Calculated properties

Compound	Functional	Remark	Result	experiment
Cr<sub>3</sub>C(010)/PdCoO<sub>2</sub>(01-12)	r²SCAN+rVV10	-	separation work 4.06 J m⁻²; shortest distance across the interface 1.87 Å; contact potential difference (CPD) -0.66 eV	-
ZrMo<sub>2</sub>(111)/HfS<sub>2</sub>(0001)	r²SCAN+rVV10	this method failed a lab check: work of separation	separation work 1.97 J m⁻²	-
Zr(0001)/Ca<sub>5</sub>P<sub>3</sub>O<sub>12</sub>F(0001)	r²SCAN+rVV10	this method failed a lab check: work of separation	separation work 1.12 J m⁻²	-
Cu(001) on ZrO2(111) (baddeleyite structure)	r²SCAN+rVV10	this method failed a lab check: a work of adhesion's change between two substrates	ideal work of separation (W<sub>sep</sub>) 1.09 J m⁻²; W<sub>ad</sub> (capped at 2γ_metal) 1.09 J m⁻²; angle of contact 117 degrees	Cu on ZrO2: work of adhesion 0.65 J/m² (liquid metal)
NaRhO<sub>2</sub>(0001)/SiC(111)B [F-43m]	r²SCAN+rVV10	-	separation work 1.93 J m⁻²; shortest distance across the interface 1.71 Å; interface dipole barrier -3.83 eV	-
Ti<sub>2</sub>GaN(10-10)/Ti<sub>3</sub>B<sub>4</sub>(001)	r²SCAN+rVV10	-	separation work 2.66 J m⁻²; shortest distance across the interface 2.15 Å; contact potential difference (CPD) 0.17 eV	-
PtCoO<sub>2</sub>(01-12)/HfS<sub>2</sub>(0001)	r²SCAN+rVV10	this method failed a lab check: work of separation	separation work 0.63 J m⁻²	-
MgB<sub>7</sub>(001)/Ca<sub>2</sub>Pt<sub>3</sub>O<sub>8</sub>(0001)	r²SCAN+rVV10	-	separation work 4.27 J m⁻²; shortest distance across the interface 1.41 Å; interface dipole barrier 0.76 eV	-
SrN<sub>2</sub>O<sub>6</sub>(111)/WS<sub>2</sub>(0001)	r²SCAN+rVV10	-	separation work 0.20 J m⁻²; shortest distance across the interface 3.02 Å; interface dipole barrier 0.01 eV	-
Pd<sub>7</sub>Se<sub>4</sub>(100)/GeSb<sub>2</sub>Te<sub>4</sub>(0001)	r²SCAN+rVV10	this method failed a lab check: work of separation	separation work 1.02 J m⁻²	-
PtSi(011)/Cu(111)	r²SCAN+rVV10	-	separation work 2.77 J m⁻²; shortest distance across the interface 2.21 Å; contact potential difference (CPD) 0.10 eV	-
Pm-3m BaNbO3(100) on Im-3m K(100)	r²SCAN+rVV10	-	separation work 0.84 J m⁻²; shortest distance across the interface 2.71 Å; contact potential difference (CPD) 0.38 eV	-
Fd-3m LaRh2(110) on I-42d AgInTe2(110)	r²SCAN+rVV10	this method failed a lab check: work of separation	separation work 2.01 J m⁻²	-
interface between Ag(111) and Ta-terminated Ta<sub>2</sub>N(10−11) (ε-Fe2N type)	r²SCAN+rVV10	-	ideal work of separation (W<sub>sep</sub>) 3.01 J m⁻²; W<sub>ad</sub> (capped at 2γ_metal) 2.48 J m⁻²; angle of contact 0 degrees; interface spacing 1.84 Å	-
SnTe(100)/HfO<sub>2</sub>(001) [Pbca]	r²SCAN+rVV10	-	separation work 0.63 J m⁻²; shortest distance across the interface 2.23 Å; interface dipole barrier -0.43 eV	-
I4/mmm Li2CN2(101) on Cmc21 Si2N2O(110)	r²SCAN+rVV10	-	separation work 1.83 J m⁻²; shortest distance across the interface 1.78 Å; interface dipole barrier -1.44 eV	-